Calculated properties

cubic diamond (C), substitutional Cr (CrC), charge 0, spin 1, about Td symmetry, nucleus: C with 4 C at 1.54 to 1.55 Å, 4.38 Å from the atom with the most spin, mean of 12 alike
functional: PBEsol on HSE06 geometries
¹³C Fermi contact term a: 0.43 MHz
anisotropic ¹³C HFC A_aniso (A∥ = A_iso + 2A_aniso): 0.23 MHz
∫(ρ↑ − ρ↓) dV over the atom's Voronoi cell: 0.000 electrons

H-terminated Si(001)-(2×1) except at the reaction site, reaction GeH3CH3(g) → GeH2CH3* + H* (dissociative adsorption) at neighbouring atoms of two dimers in one row (bare Si and bare Si), surface supercell of 2.36 nm²
functional: HSE06-D3(BJ)//r2SCAN+rVV10
remark: r2SCAN+rVV10 missed its lab check on barriers
Ea from the adsorbed state: 0.11 eV
ΔE‡ measured from the infinitely separated reactants: -0.37 eV
barrier for the reverse reaction: 2.39 eV

Ni_S in free-standing monolayer 1T-HfS2
functional: HSE
remark: the same atoms are lower as another defect; such values missed their lab check
transition level ε(2+/1+) measured from the VBM: 0.87 eV
transition level ε(2+/1+) measured down from the CBM: 1.32 eV
absolute (+2/+1) transition level (vacuum level = 0): -6.19 eV
transition level ε(1+/0) measured from the VBM: 1.58 eV
transition level ε(1+/0) measured down from the CBM: 0.60 eV
absolute (+1/0) transition level (vacuum level = 0): -5.48 eV

CH3O/Ir(211) precovered with hfac at a density of 1.6 nm⁻², 1.82 nm² cell, hfac: hexafluoroacetylacetonate
functional: rev-vdW-DF2
remark: this method missed its lab check on clean surfaces
reaction energy to form it from the gases CH4, H2O and H2: 0.04 eV

Ti2N (P4_2/mnm), anti-rutile-type structure, in tension along [100], other stresses relaxed
functional: r²SCAN
true stress σ at a tensile strain of 15%: 24.7 GPa
true stress σ at a tensile strain of 17.5%: 26.8 GPa
true stress σ at a tensile strain of 20%: 28.2 GPa
true stress σ at a tensile strain of 22.5%: 29.1 GPa
true stress σ at a tensile strain of 25%: 29.8 GPa
true stress σ at a tensile strain of 27.5%: 30.0 GPa

gaseous WCl5(py)⁺, singlet, cation of: pentachloro(pyridine)tungsten
functional: ωB97X-D3(BJ)
W Hirshfeld charge: 0.62 e
min. signed Hirshfeld charge on one Cl atom: -0.01 e
maximum Cl partial atomic charge (Hirshfeld): 0.06 e
Hirshfeld group charge of pyridine: 0.37 e

h-BN (P63/mmc), C on B's site next to interstitial H, at the measured lattice, charge +1, spin 1/2, about C3v symmetry, nucleus: B with 3 N at 1.43 to 1.47 Å, 2.9 Å from the atom with the most spin, mean of 6 alike
functional: HSE
remark: this charge is never the stable one; in a test radical the isotropic part was over 25% off the all-electron value
smallest-magnitude principal value of the ¹¹B hyperfine tensor: -4.26 MHz
intermediate-magnitude principal value of the ¹¹B hyperfine tensor: -6.78 MHz
¹¹B hyperfine tensor eigenvalue of largest magnitude: -7.77 MHz
core spin-polarisation contribution to the ¹¹B Fermi contact term: 0.79 MHz

reactant complex of the gas-phase protonolysis Ni(acac)2 + (CH3)3CNH2 → Ni((CH3)3CNH)(acac) + Hacac, triplet; Hacac: acetylacetone (enol), acac: acetylacetonate
functional: r2SCAN-D4//ωB97X-D3(BJ) (ωB97X-V for some structures)
remark: not checked against measurements; a ground state's spin is unsure
relative enthalpy at 298 K (vs. separated reactants): -93.6 kJ/mol

interfacial In in the Rh(111)/Al2O3(0001) coincidence interface (alpha polymorph of Al2O3, Al-terminated), 0.75 nm² of interface per solute atom, surface cell ratio 3:1, relative rotation 30°, residual Al2O3 strain -2.2% / -2.2%
functional: GGA-PBEsol
remark: the same calculation in r2SCAN missed its lab check; an idealized interface, with no sites tried inside the Al2O3; the cell's two interfaces act on each other across the thin layer; a lower structure may exist; a lower, rearranged form isn't counted
Rice-Wang change in work of separation per solute atom, solute on the Rh fracture surface (negative if embrittling): -1.21 eV

Q³ α-cristobalite SiO2(101) surface (4.9 SiOH nm⁻²), band of the Si-O stretch of O bonded to B and Si (mixed with the B-O stretch of OH bonded to B and Hf; one mode per cell) at the reacting site after the step B-O-H* + HfCl4 → B-O-HfCl3* + HCl (earlier: BCl3 binds at O-H and loses Cl as HCl, then H2O replaces the grafted group's Cl with OH, releasing HCl (twice)), simulation cell of 1.6 nm²
functional: r2SCAN+rVV10
remark: the product may have lower forms
mean internuclear distance r of the bonds taking part in the stretch: 1.619 angstrom
Cartesian interatomic force constant along the bond: 25.4 eV/Å²
fraction of the band's vibrational character from the assigned motion: 35 %

one adsorbed Na atom on an Rh(110) substrate
functional: GGA-PBEsol
remark: the same calculation in r2SCAN+rVV10 missed its lab check on barriers
surface migration energy by the hopping mechanism, easiest direction: 0.102 eV
adatom migration barrier for hopping in the second most favourable direction: 0.446 eV

Co2Si (Pnma), antisite disorder, long-range order 0.91, with 1 for full order and 0 for random, initialized ferromagnetically, frozen ions, averaged over crystal directions
functional: r2SCAN + Kubo-Greenwood on PBEsol geometries
remark: not checked against measurements; may be somewhat high, as the method gives the perfect crystal a resistivity too; unreliable and perhaps mostly an artifact, as the method gives even the perfect crystal a sizable resistivity; the host has few or slow carriers, so it may be off severalfold; any ferromagnetism of this host is weak, and may not be real; this functional tends to overestimate metals' moments
spin-up residual resistivity (spin parallel to the initial moments): 130 uOhm cm
residual electrical resistivity of the down-spin subband alone (initial moments taken as spin up): 470 uOhm cm

Ge DB backed by three Ge atoms near the Ge(111)/GeO2 interface, in the germanium, 0.8 Å away from interface 2
functional: HSE
remark: one site in one model; one charge is only metastable; this method failed its lab check on Si and SiC
charge transition level above the Ge VBM for +1 → 0, at the fixed geometry of the initial charge state: 0.09 eV
lattice relaxation energy following the vertical +1 → 0 transition: 0.29 eV
charge transition level above the Ge VBM for 0 → +1, at the fixed geometry of the initial charge state: -0.46 eV
lattice relaxation energy following the vertical 0 → +1 transition: 0.25 eV
offset ΔQ of the potential energy minima in the configuration coordinate diagram, +1/0: 4.3 amu^½ Å

gaseous V(C9H18N)4 (C9H18N has SMILES CC(C)(C)C(=[N-])C(C)(C)C), from the crystal with space group Pnna, 4 formula units per primitive cell
functional: rev-vdW-DF2
dipole moment magnitude: 0.00 D
mean distance between bonded vanadium and nitrogen atoms: 1.820 angstrom

ZrN (Fm-3m), Sb diffusing by the vacancy mechanism, at a Zr lattice site with a paired Zr vacancy, rich limits bounded by the pure elements or by spontaneously forming vacancies, no competing compounds included
functional: optB86b-vdW on r2SCAN geometries
remark: the same calculation in r2SCAN missed its lab check; diffusion in real samples may be far faster
activation energy of diffusion with equilibrium vacancies, Zr-rich: 6.65 eV
activation energy of diffusion with equilibrium vacancies, N-rich: 3.83 eV

Y solute atom at the [001] symmetric tilt Σ5 (310) grain boundary in face-centred cubic Cu, substitutional at the most open Cu site, one solute per 0.81 nm²
functional: r²SCAN
remark: this method missed its lab check
segregation energy relative to a substitutional site in bulk Cu (negative = favorable segregation): -2.26 eV